DFT results

## magnesium aluminum oxide in R3m, uniaxial [112̄0] strain of -3.6%
HSE06 results
electron band mass: 0.43 m_0

## FeIrScB₂ in I4̄m2
r²SCAN results
elastic modulus C13: 126.6 GPa
elastic modulus C33: 376.2 GPa
elastic modulus C44: 131.2 GPa
largest local magnetic moment (spin contribution): 2.319 Bohr magnetons
Hill-averaged Poisson ratio: 0.279
longitudinal sound speed in the polycrystalline material: 6.431 km/s

## Ga₂Pd₂U in I4/mmm
MACE-MPA-0 (machine-learned potential) results
E_f: -0.41 eV atom⁻¹

## ZnHgMg₂Se₄ in R3m
PBEsol results
mass per unit volume: 5.056 g/cc
nearest-neighbor distance averaged over all atoms: 2.537 Å
lattice parameter a: 4.176 Å
c: 41.13 Å
⟨dNN⟩ (Se site, 4-fold coordination): 2.564 Å

## vanadium(IV) oxide(R), uniaxial [110] strain of +1.2%
OFR2 results
magnetization M: 0.33 μB per atom

## Hf2AgAs4 in P-4m2
PET-MAD-S 1.6 (machine-learned potential) results
elastic modulus C44: 27.28 GPa
Hill-averaged Poisson ratio: 0.327
longitudinal sound speed in the polycrystalline material: 3.992 km/s
S-wave velocity of the polycrystalline material: 2.025 km/s
Debye characteristic temperature from elastic data: 250.4 K

## Sr3RuFe2O9 in P-3m1, -0.5% biaxial strain in the (11-20) plane
r²SCAN results
lattice parameter a: 5.482 Å
c: 6.718 Å
mass per unit volume: 5.861 g/cc
nearest-neighbor distance averaged over all atoms: 2.095 Å
shortest center-to-vertex distance in the Sr coordination polyhedron: 2.734 Å
longest Sr–X distance (X = first-shell neighbor): 2.757 Å

## pyrite platinum dinitride, +1.6% biaxial strain parallel to (001), zero out-of-plane strain
LDA results
strain energy Es: 12.82 meV/atom
avg. in-plane stress (+ = tension): 13.56 GPa